DFT results

amorphous InGaZnO4 of low density (4.75 g/cm³), O atom (bonded to 1 In, 1 Ga and 1 Zn; 3.17 Å from the defect) at an O vacancy holding two H (charge +2; as one H on metal and a hydroxyl; the missing O was bonded to 2 In and 1 Ga; nearest metals Ga at 1.7 Å, In at 2.0 Å, In at 2.4 Å, Ga at 3.3 Å and Zn at 3.8 Å) by HSE06 on r2SCAN geometries (remark: such values missed their lab check; a learned potential made the glass) -> oxygen-17 quadrupolar coupling C_Q 5.17 MHz